DFT results

wurtzite GaN co-doped with Ca (4.17% of cation sites) and Nb (2.08% of cation sites), fully relaxed, single Ga45Ca2NbN48 SQS
functional: r²SCAN+rVV10
average Born dynamical charge of Ga transverse to the c axis: 2.66 e
mean BEC of Ga along c: 2.79 e
average Born dynamical charge of Ca transverse to the c axis: 2.16 e
mean BEC of Ca along c: 2.29 e
average Born dynamical charge of Nb transverse to the c axis: 3.88 e
mean BEC of Nb along c: 4.56 e